{"compound": "Al4PAsSb2", "space_group": "Ama2", "method": "LDA", "remark": "doubtful", "electron effective mass [m_e]": 0.30}
{"compound": "ordered Ge0.5Sn0.5Se2", "system": "two-dimensional (2D) nanosheet", "method": "LDA", "ionization potential [eV]": 5.87}